Simulation summary

Si(111) slab with every first-layer Si singly terminated by H, surface Si atom (bonded to H and 3 Si; 0.9 Å below the adsorbate-free surface's top heavy atom) beside intact adsorbed RuO4, surface concentration Γ = 0.87 nm⁻² by PBEsol ΔSCF on r2SCAN+rVV10 geometries (remark: its lab check passed, but had no case like this; at best metastable, as a reacted form is lower; a bond of the surface opens) => core-level Si 2p3/2 binding energy (from the vacuum level of the adsorbate-free surface, calibrated to one measured line) 104.27 eV, core-level Si 2p3/2 binding-energy shift (relative to the substrate's own line) 0.14 eV